According to r²SCAN, an extra Mo atom in amorphous La2Si2O7 (charge 0, mean over cells' lowest sites) (remark: this method missed its lab check; a learned potential made the glass) has a NN distance around Mo of 2.05 Å.